Computed values

With r2SCAN+rVV10, we obtain for CrTaSe4 (P2/m, No. 10) a density of electronic states at εF of 0.14 per eV per atom.
Calculations on Ca2IrAu3Ga4 (P-4m2, No. 115) with r2SCAN yield a density of electronic states at εF of 0.32 per eV per atom.
With r2SCAN+rVV10, we obtain for CsTcBr6 (C2/m, No. 12) a density of electronic states at εF of 0.54 per eV per atom.
With r2SCAN, we obtain for PdPtAg2 (R3m) a density of electronic states at εF of 0.42 per eV per atom.